Simulation summary

Within HSE06, α-Si3N4 (P31c) is found to have a net spin moment of 0.00 μ_B/atom.

CuMnO2 (C2/m) was studied in r²SCAN+U, where its net spin moment equals 0.00 μ_B/atom.

Hg2GaCl5 (Cmme, #67) was studied in r²SCAN+rVV10, where its net spin moment equals 0.00 μ_B/atom.

Within r²SCAN+rVV10, In5AsSe9 (P63cm, #185) is found to have a net spin moment of 0.00 μ_B/atom.

Within r²SCAN, Ti3Pd5 (P4/mmm, #123) is found to have a net spin moment of 0.00 μ_B/atom.

LaAgOTe (P4/nmm, #129) was studied in r²SCAN, where its net spin moment equals 0.00 μ_B/atom.

HfTaN (P3m1) was studied in r²SCAN, where its net spin moment equals 0.00 μ_B/atom.

Within r²SCAN+U, Ca4FeO5 (C2/m, #12) (remark: the magnetic order is undecided) is found to have a net spin moment of 0.40 μ_B/atom.

Within r²SCAN, TiMo2C3 (P-3m1, #164) is found to have a net spin moment of 0.00 μ_B/atom.

Within r²SCAN+rVV10, SrCaSe2 (R-3m) is found to have a net spin moment of 0.00 μ_B/atom.

FePtP6 (Pn-3, #201) was studied in r²SCAN, where its net spin moment equals 0.00 μ_B/atom.

K3CuSn4 (Pmmn, #59) was studied in HSE06, where its net spin moment equals 0.00 μ_B/atom.

Within r²SCAN+U, MnV5O12 (C2/m, #12) is found to have a net spin moment of 0.44 μ_B/atom.

Within r²SCAN, Ta3WN4 (P-6m2, #187) is found to have a net spin moment of 0.00 μ_B/atom.

Within r²SCAN+rVV10, Cs2PbCl2F2 (I4/mmm, #139) is found to have a net spin moment of 0.00 μ_B/atom.

ScTi2Os3 (P4/mmm, #123) was studied in GGA-PBEsol, where its net spin moment equals 0.00 μ_B/atom.